Simulation summary

WC gate on 2.8 nm of HfO2 over 0.4 nm of interfacial SiO2; Tsu-Esaki tunnelling with the PBEsol/HSE06 barrier and PBEsol band mass; log₁₀ Jg: -5.05 A/cm²
TiN on 2.3 nm HfO2 and 0.5 nm SiO2, oxygen plane with 3 N; Tsu-Esaki tunnelling with the PBEsol/HSE06 barrier and PBEsol band mass; log₁₀ Jg: -3.43 A/cm²
TaC/HfO2 (2.1 nm)/SiO2 (0.5 nm) with 3 N in the oxygen plane and 3 Ru in the contact plane; Tsu-Esaki tunnelling with the PBEsol/HSE06 barrier and PBEsol band mass; log₁₀ Jg: -3.95 A/cm²
HfN on 2.6 nm HfO2 and 0.5 nm SiO2, oxygen plane with 2 C and 1 N, second plane with 2 vacant; Tsu-Esaki tunnelling with the PBEsol/HSE06 barrier and PBEsol band mass; log₁₀ Jg: -4.29 A/cm²
TiC/HfO2/SiO2 (t_HfO2 = 1.9 nm, t_SiO2 = 0.7 nm, 1 Ti at cap plane, 3 N at O plane, 4 Al at contact plane); Tsu-Esaki tunnelling with the PBEsol/HSE06 barrier and PBEsol band mass; log₁₀ Jg: -5.26 A/cm²